## Zr-substituted anatase TiO2 (5 Zr on Ti sites per 8 formula units), one quasi-random cell, stress-free, space group P2
r²SCAN+rVV10 results
remark: not checked against measurements
mean bond length of Ti: 1.967 Å
effective coordination number of Ti: 5.9
mean bond length of Zr: 2.079 Å
effective coordination number of Zr: 5.9